With r²SCAN, we obtain for defect chalcopyrite Al₂HgS₄ an effective hole mass mh* along the direction of largest mass of 2.46 mₑ, a splitting between the top two valence bands at the VBM of 0.33 eV, a minimum direct CB1–CB2 splitting near the CBM of 1.49 eV, a closest approach in energy of the top valence band to the next lower band around the VBM of 0.16 eV, a magnitude of the exchange splitting of the conduction band edge of 0.00 eV and a magnitude of the exchange splitting of the valence band edge of 0.00 eV.

Calculations on Cs6OS2 in I4/m with r2SCAN+rVV10 yield a crystallographic density Dx of 4.54 g/cc and an atomisation energy per atom of 2.76 eV per atom.

Calculations on orthorhombic BiB₃O₆ with r2SCAN, of the electrons alone, at long wavelengths yield a refr. index of 2.038 and a n_max − n_min of 0.056. When BiB3O6 (C2) is measured, the refractive index is 1.8111 (at 589 nm, middle principal value).

Calculations on CaLiSb in Pnma with DD-RSH-CAM with spin-orbit coupling yield a calculated bandgap energy of 1.1 eV.

Calculations on BNTe in P321 with r²SCAN yield a crystallographic density Dx of 4.25 g/cc, a formation energy ΔEcp relative to the most competing phases of 44 meV/atom and an atomisation energy per atom of 5.29 eV per atom.

With r²SCAN, we obtain for Rh3Sn4 in I41/a a current spin polarization (I_maj − I_min)/(I_maj + I_min) of 0.0 %, a smallest principal value of the plasma frequency tensor of 2.55 eV, an ωp (maximum over directions) of 3.01 eV, a ρλ product of 22.5 10⁻¹⁶ Ω m², a resistivity–mean free path product along the most favorable axis of 21.1 10⁻¹⁶ Ω m² and a resistivity–mean free path product along the least favorable axis of 25.9 10⁻¹⁶ Ω m².

With PBEsol, we obtain for PtNa₃H₄ in Pmmm a net magnetization of 0.0 μB per atom.

Calculations on Ag5Ge in R32 with PBEsol yield a crystallographic density Dx of 10.14 g/cc and a DOS at EF of 0.29 per eV per atom.